{"compound": "RuPd3Ge2Si2", "space_group": "P4mm", "method": "DFT (PBEsol)", "volume [Å^3/atom]": 14.4}
{"compound": "CoTiSr4O8", "space_group": "Cmmm, no. 65", "system": "at 12 GPa", "method": "MACE-MPA-0 (machine-learned potential)", "volume [Å^3/atom]": 12.4}
{"compound": "Zr4Ca4O11", "space_group": "Amm2, no. 38", "method": "MACE-MPA-0 (machine-learned potential)", "volume [Å^3/atom]": 14.4}
{"compound": "NiRh7Pd2", "space_group": "C2", "system": "+0.8% biaxial strain in the (001) plane", "method": "PET-OMat-S (machine-learned potential)", "volume [Å^3/atom]": 14.2}
{"compound": "ZnNaCs2F6", "space_group": "Fm-3m, no. 225", "method": "r2SCAN+SOC", "volume [Å^3/atom]": 16.5}
{"compound": "ordered Ga0.375Al0.625P0.125As0.875", "space_group": "R3m, no. 160", "system": "at 1.5 GPa", "method": "GFN1-xTB (tight binding)", "volume [Å^3/atom]": 21.9}
{"compound": "ordered LaSi0.25Ge0.75", "space_group": "Cm, no. 8", "method": "DFT (PBEsol)", "volume [Å^3/atom]": 25.7}
{"compound": "Cr2CdC", "space_group": "Cm", "system": "spins parallel", "method": "HISS", "remark": "doubtful: the cell isn't fully relaxed", "volume [Å^3/atom]": 13.2}